Compound  Case  Functional  Remark  Result
amorphous Al2O3 with 7.2 OH per nm²  Al atom (in C6H19AlN3; bonded to 3 N, and to O of the surface) of reacted Al(NMe2)3 (turned into C6H19AlN3 (with H from the slab, on Al and O)), coverage 0.90 per nm²  HSE06 ΔSCF on r2SCAN+rVV10 geometries  its lab check passed, but had no case like this; one small patch, and a learned potential made the glass; the surface is metastable, as it has a lower form; its calibration, in a metal, may not carry over; other products may be lower  core-level Al 2p3/2 binding energy (from the vacuum level of the adsorbate-free surface, calibrated to one measured line) 79.24 eV
NiAl(110) (clean surface)  surface Al atom (bonded to 6 Ni and 4 Al, and to I of the adsorbate; 0.1 Å below the adsorbate-free surface's top heavy atom) beside reacted HI (split into I (on Al and Ni) and H (on Ni)), coverage 1.08 per nm²  r2SCAN ΔSCF on r2SCAN+rVV10 geometries  its lab check passed, but had no case like this; its calibration, in a metal, may not carry over; other products may be lower  core-level Al 2p3/2 binding energy (from the Fermi level, calibrated to one measured line) 73.01 eV
AlN(10-10) (clean surface)  surface Al atom (bonded to 3 N, and to C of the adsorbate; 0.1 Å below the adsorbate-free surface's top heavy atom) beside reacted SiMe4 (split into C3H9Si (on Al and N) and CH3 (on Al)), coverage 1.08 per nm²  PBEsol ΔSCF on r2SCAN+rVV10 geometries  its lab check passed, but had no case like this; its calibration, in a metal, may not carry over; other products may be lower  core-level Al 2p3/2 binding energy (from the vacuum level of the adsorbate-free surface, calibrated to one measured line) 78.13 eV
bare Al(111)  surface Al atom (bonded to 6 Al, and to C of the adsorbate; 0.7 Å above the adsorbate-free surface's top heavy atom) beside reacted GaMe3 (split into C2H6Ga (on Al) and CH3 (on Al)), coverage 0.91 per nm²  PBEsol ΔSCF on r2SCAN+rVV10 geometries  its lab check passed, but had no case like this; other products may be lower  core-level Al 2p3/2 binding energy (from the Fermi level, calibrated to one measured line) 72.60 eV; core-level Al 2p3/2 binding-energy shift (relative to the substrate's own line) -0.04 eV